Calculated properties

| crystal | symmetry | functional | remark | net magnetic moment μ [μ_B/atom] |
|---|---|---|---|---|
| grossite (CA2) | - | r²SCAN | - | 0.00 |
| Co2 Mn1 Pb1 | Fm3̄m | r²SCAN | - | 1.39 |
| Ca5Al6O14 | Cmc21 | r²SCAN | - | 0.00 |
| Bi3 In1 S6 | R3m | HSE06+D3 | - | 0.00 |
| Ge1 Te1 Zr1 | P4/nmm | rev-vdW-DF2 | - | 0.00 |
| Bi6 O12 Te1 | R3̄ | r²SCAN+rVV10 | - | 0.00 |
| Al4 Ge2 Pd1 Y1 | R3̄m | r²SCAN | - | 0.00 |
| Ce2 Cs2 Se5 | Cmce | r²SCAN+rVV10 | - | 0.00 |
| B4 Co5 Dy2 | Fmmm | r²SCAN | 4f moments left out | 0.04 |
| Ag2 Al1 Ga1 S2 Se2 | C2 | r²SCAN | - | 0.00 |
| Mo16 O44 Y1 | P1 | r²SCAN+U | - | 0.02 |
| In2 Ir2 Mg3 | R3̄m | r²SCAN | - | 0.00 |
| Mg3ZnS4 | P-43m | HSE | - | 0.00 |
| C15 yttrium dialuminide | - | r²SCAN | - | 0.00 |
| Bi3InTe4 | R-3m | r²SCAN+rVV10 | - | 0.00 |
| B2 Ba3 O12 Ti3 | P31m | r²SCAN | - | 0.00 |
| Ac3 Si4 Zn2 | C2/m | r²SCAN+rVV10 | - | 0.00 |
| Cs5 O6 Re1 | C2/m | rev-vdW-DF2 | - | 0.00 |
| tetragonal bismuth oxide iodide | - | rev-vdW-DF2 | - | 0.00 |
| Ho4S3 | R-3m | r²SCAN | 4f moments left out | 0.00 |
| silicon monotelluride (SiTe) | Cmc2₁ | vdW-DF-cx | - | 0.00 |
| Be2 Ga1 Li1 Se4 | I4̄2m | r²SCAN+rVV10 | - | 0.00 |
| PbTaF7 | P21/m | r²SCAN0 | - | 0.00 |
| Ag1 Cr1 O4 | P1̄ | r²SCAN+U | - | 0.00 |